First-principles data

DFT-PBEsol predicts that a Bi-for-S substitution in PtRh<sub>2</sub>S<sub>4</sub> (platinum rhodium sulfide) [#141] (1 in every 16 substituted) has a substitutional energy of 1.16 eV.
HSE12s predicts that Sr<sub>9</sub>CaSi<sub>6</sub> (strontium calcium silicide) [#12] has a density of states within about 0.4 eV of the Fermi energy of 0.411 states/eV per atom.
rVV10 gives a neutral Sb vacancy (site 1 of 2) in VSb<sub>2</sub>Se<sub>4</sub> [#12] (28-atom simulation cell, with respect to the elemental phases) (remark: doubtful: it relaxed to a cell whose proportions differ from the given one's by over 8%) an E<sub>form</sub> of -0.16 eV.
DFT-r2SCAN predicts that La4AsTe3 [Cmmm] has a density of states within about 0.4 eV of the Fermi energy of 0.534 states/eV per atom.